First-principles data

Task: estimate the GAM result for cubic PdRuAs(110) (No. 216) (t_film = 8.1 Å).
Answer: density of states within about 0.2 eV of the Fermi level 0.627 states/eV per atom

Q: What does HSE06 give for the (110) surface of RhCo4Ga5 (P4/mmm) (4.1 Å film)?
A: The density of states within about 0.2 eV of the Fermi level is 0.279 states/eV per atom, the spin polarisation near the Fermi level is 0.06 % and the largest spin moment on one atom is 1.782 μB.

Task: estimate the r²SCAN result for tetragonal AlGa₂AgLa(100) (No. 119) (t_film = 6.4 Å).
Answer: density of states within about 0.2 eV of the Fermi level 0.487 states/eV per atom

Q: What does PBEsol+D3(BJ) give for rhombohedral AlZn₂Au₄Mg(101̄0) (No. 166) (t_film = 3.9 Å)?
A: The density of states within about 0.2 eV of the Fermi level is 0.288 states/eV per atom.

Task: estimate the r2SCAN+rVV10 result for tetragonal ZnFe(110) (No. 123) (t_film = 7.1 Å).
Answer: density of states within about 0.2 eV of the Fermi level 0.638 states/eV per atom, spin polarisation near the Fermi level -45.25 % and largest spin moment on one atom 2.952 μB

Q: What does r²SCAN give for a (001) film of TaRh (about 11 Å thick ({0001} on the underlying hexagonal axes)) (remark: doubtful: this method may have relaxed the cell to another structure than the given one)?
A: The density of states within about 0.2 eV of the Fermi level is 0.669 states/eV per atom.

Q: What does WC give for a (100) film of Pd2Au2Bi (about 14 Å thick (on the ordered crystal's own axes))?
A: The density of states within about 0.2 eV of the Fermi level is 0.497 states/eV per atom.

Task: estimate the r²SCAN result for orthorhombic NbSrO₃(001) (No. 62) (t_film = 11.3 Å).
Answer: density of states within about 0.2 eV of the Fermi level 0.408 states/eV per atom

Task: estimate the TM result for tetragonal Zn₂Ca₂Sr(100) (No. 139) (t_film = 7.4 Å).
Answer: density of states within about 0.2 eV of the Fermi level 0.837 states/eV per atom

Q: What does r²SCAN give for the (110) surface of MgPt2Al (P4/mmm) (10.2 Å film)?
A: The density of states within about 0.2 eV of the Fermi level is 0.368 states/eV per atom.

Q: What does r2SCAN+SOC give for orthorhombic IrMoTi₃ (No. 63)?
A: The density of states within about 0.2 eV of the Fermi level is 1.000 states/eV per atom.

Q: What does rVV10 give for tetragonal Fe₂ThGe₂ (No. 139)?
A: The density of states within about 0.2 eV of the Fermi level is 0.659 states/eV per atom.

Q: What does SCAN+rVV10 give for monoclinic InIrO₄(001) (No. 13) (t_film = 7.9 Å)?
A: The density of states within about 0.2 eV of the Fermi level is 0.535 states/eV per atom.

Q: What does LDA give for a sheet of HfTiS2Se2 (Pm) (2 layers)?
A: The density of states within about 0.2 eV of the Fermi level is 0.128 states/eV per atom.

Q: What does r²SCAN give for orthorhombic ScYSb₂(010) (No. 59) (t_film = 12.0 Å)?
A: The density of states within about 0.2 eV of the Fermi level is 0.096 states/eV per atom.

Q: What does HISS give for trigonal Zn₃ZrY₂ (No. 164)?
A: The density of states within about 0.2 eV of the Fermi level is 0.581 states/eV per atom.

Q: What does LDA give for tetragonal Ga₅Hf₂(100) (No. 127) (t_film = 14.0 Å)?
A: The density of states within about 0.2 eV of the Fermi level is 0.688 states/eV per atom.

Task: estimate the HSE06 result for the (10-10) surface of Ti3Co2Ga3 (P-62m) (17.1 Å film).
Answer: density of states within about 0.2 eV of the Fermi level 0.406 states/eV per atom

Q: What does optB88-vdW give for monoclinic AgAu₈Pd₂(001) (No. 12) (t_film = 12.3 Å)?
A: The density of states within about 0.2 eV of the Fermi level is 0.323 states/eV per atom.

Q: What does r2SCAN+SOC give for rhombohedral Pt₆ScMg₈(101̄1) (No. 148) (t_film = 12.3 Å)?
A: The density of states within about 0.2 eV of the Fermi level is 0.389 states/eV per atom.

Q: What does vdW-DF-cx give for CsCl-type CdLu(110) (t_film = 15.3 Å)?
A: The density of states within about 0.2 eV of the Fermi level is 0.995 states/eV per atom.

Q: What does r²SCAN give for Hf2TaNbGe2 (Immm)?
A: The density of states within about 0.2 eV of the Fermi level is 0.417 states/eV per atom.

Q: What does vdW-DF-C09 give for monoclinic Pd₂Pt₃Fe₄ (No. 12)?
A: The density of states within about 0.2 eV of the Fermi level is 0.813 states/eV per atom, the spin polarisation near the Fermi level is -62.30 % and the largest spin moment on one atom is 2.978 μB.

Task: estimate the optB86b-vdW result for a two-dimensional (2D) nanosheet of monoclinic ReMo₂WSe₈ (No. 6) (2-layer slab).
Answer: density of states within about 0.2 eV of the Fermi level 0.522 states/eV per atom

Task: estimate the HSE06 result for rhombohedral Ni₃Rh₂(101̄1) (No. 166) (t_film = 8.9 Å) (remark: doubtful: the run may have ended in a false, metastable or unconverged electronic or spin state).
Answer: density of states within about 0.2 eV of the Fermi level 0.402 states/eV per atom, spin polarisation near the Fermi level -15.66 % and largest spin moment on one atom 1.274 μB

Task: estimate the r2SCAN+SOC result for the (110) surface of LaYRuCu (F-43m) (7.3 Å film).
Answer: density of states within about 0.2 eV of the Fermi level 0.703 states/eV per atom

Task: estimate the HSE06 result for tetragonal ZnPdLaGe₂(100) (No. 119) (t_film = 4.2 Å).
Answer: density of states within about 0.2 eV of the Fermi level 0.270 states/eV per atom

Q: What does vdW-DF-C09 give for hexagonal TlYMg(101̄0) (No. 189) (t_film = 19.4 Å)?
A: The density of states within about 0.2 eV of the Fermi level is 0.495 states/eV per atom.

Q: What does HSE06 give for cubic IrBa₂O₆(110) (No. 225) (t_film = 5.7 Å)?
A: The density of states within about 0.2 eV of the Fermi level is 0.488 states/eV per atom.

Q: What does r²SCAN give for a slab cut parallel to the (100) plane of In₅Ag₄ (ca. 10 Å thick, outermost indium exchanged for tin)?
A: The density of states within about 0.2 eV of the Fermi level is 0.350 states/eV per atom.

Task: estimate the PBEsol result for Li3SmBi2 (P-3m1) (remark: doubtful).
Answer: density of states within about 0.2 eV of the Fermi level 1.780 states/eV per atom

Q: What does r2SCAN+SOC give for monoclinic Pd₇Sc₃(100) (No. 12) (t_film = 21.1 Å)?
A: The density of states within about 0.2 eV of the Fermi level is 0.344 states/eV per atom.